Simulation summary

Formula & Space group & Case & experiment & Functional & Remark & Result \\
\hline
AgZn6Ga6 & Immm & - & - & r²SCAN, with independent particles & - & extinction coefficient k of the film at 365 nm 4.05; refractive index n of the film at 365 nm 0.84 \\
InAs$_{2}$Se$_{6}$ (001) surface & C2/c, No. 15 & - & - & r²SCAN+rVV10 & - & work function Φ 5.53 eV \\
Ra$_{5}$Nb$_{4}$O$_{15}$ (10$\bar{1}$0) surface & P$\bar{3}$m1, No. 164 & - & - & r2SCAN & - & surface formation energy 0.79 J m-2 \\
TiWRe & P4mm, No. 99 & - & - & r2SCAN & - & E$_{f}$ -0.29 eV/atom \\
Cs$_{2}$MgH$_{4}$ & Pnma, No. 62 & - & - & r²SCAN+rVV10 & - & E$_{f}$ -0.35 eV/atom \\
CuInSiTe4 & I-4 & - & - & HSE06 & - & computed direct gap E$_{g}$^dir 1.86 eV \\
MnNiSi & Pnma & - & saturation moment per atom = 0.773 μB (300 K, at 20 kOe) & r2SCAN & - & maximum atomic magnetic moment μ$_{max}$ 3.15 μ_B; saturation magnetization 0.99 T; unsigned degree of spin polarisation at E$_{F}$ 10 %; E(lowest non-FM order) − E(FM) 55 meV per magnetic atom \\
Sc$_{4}$BiS$_{2}$ (110) surface & Cmcm, No. 63 & - & - & r2SCAN & - & surface formation energy 0.95 J m-2 \\
InSn4Te5 & R-3m & - & - & r2SCAN & - & ρ 6.41 g cm⁻³; energy relative to the most stable decomposition products 28 meV per atom; E$_{coh}$ 2.96 eV/atom; total density of states (TDOS) at E$_{F}$ 0.32 per eV per atom \\
BaZnF$_{4}$ & Cmc2$_{1}$, No. 36 & - & - & r2SCAN & - & net magnetization 0.00 μ_B/atom \\
hexagonal YGaO$_{3}$ & P6$_{3}$cm, No. 185 & temperature: 300 & - & HSE06 & - & κ$_{L}$,c (300 K, BTE, HSE06) 13.48 W/(m K) \\
Sr$_{7}$Au$_{5}$ & C2/m, No. 12 & - & - & r²SCAN+rVV10 & - & net magnetization 0.00 μ_B/atom \\
K$_{3}$GdI$_{6}$ & C2, No. 5 & - & - & HSE06, on the structure from r²SCAN+rVV10 & - & clamped-ion dielectric permittivity ε(∞) 2.97 \\
Sb3OSe3 & P63/m & - & - & r²SCAN+rVV10 & - & V/N 26.1 Å^3/atom \\
Ga$_{2}$GeTe & I$\bar{4}$2d, No. 122 & - & - & G0W0@r²SCAN (with r²SCAN's spin-orbit coupling added) & - & minimum vertical band gap from one-shot GW with spin-orbit coupling 1.01 eV; computed energy of the minimum direct gap above E$_{g}$ in G₀W₀ with SO coupling 0.00 eV \\
RbAlS$_{3}$ & Cc, No. 9 & - & - & r2SCAN & - & ρ 2.48 g cm⁻³; energy relative to the most stable decomposition products 50 meV per atom; E$_{coh}$ 3.82 eV/atom \\
Cu2BeGeTe4 & I-42m & temperature: 300 & - & HSE06 & k-mesh untested & lattice thermal conductivity (LTC) along the highest-LTC direction, HSE06-BTE, 300 K 12.74 W/(m K); isotopically pure mean κ$_{L}$ at room temperature (HSE06, BTE) 11.86 W/(m K); lattice thermal conductivity along the a axis at room temperature from the Boltzmann transport equation with HSE06 12.74 W/(m K); lattice thermal conductivity along the b axis at room temperature from the Boltzmann transport equation with HSE06 12.74 W/(m K); κ$_{L}$,c (300 K, BTE, HSE06) 9.11 W/(m K) \\
La4N3F & Cmmm & - & - & linear response in r²SCAN & - & electron-phonon coupling parameter λ$_{el}$-ph 0.49 \\
LaTaO4 & Cmc21 & carriers: electrons & - & HSE06 without spin-orbit coupling, at 300 K & - & conduction-band density of states mass from HSE06 neglecting spin-orbit interaction 1.85 m0 \\
Ti$_{3}$GeO$_{8}$ & Cmmm, No. 65 & - & - & r2SCAN & - & V/N 10.1 Å^3/atom \\
L12 CoPt$_{3}$ & - & - & - & r²SCAN+rVV10, with independent particles & - & extinction coefficient k of the film at 365 nm 3.33; refractive index n of the film at 365 nm 1.68 \\
B2 YMg & - & - & - & r2SCAN & - & net magnetization 0.00 μ_B/atom \\
Tl$_{2}$PdF$_{5}$ & P4/mmm, No. 123 & - & - & r2SCAN & - & ρ 6.63 g cm⁻³; energy relative to the most stable decomposition products 47 meV per atom \\
HfB & Cmcm, No. 63 & spin-orbit: if heavy & - & Eliashberg theory (on r²SCAN's linear response, with PBEsol's spin-orbit correction) & - & r2SCAN superconducting transition temperature from isotropic Eliashberg theory including any spin-orbit correction 0.2 K; anisotropic Migdal–Eliashberg critical temperature T$_{c}$ (r²SCAN, SOC-corrected where applicable) 0.2 K; electron-phonon coupling parameter λ$_{el}$-ph 0.36; logarithmically averaged phonon energy ħω_log 25.4 meV; γ (r2SCAN, with SOC correction if any) 2.48 mJ/(mol K²); clean-limit London penetration depth (r2SCAN, with any spin-orbit correction) 45 nm \\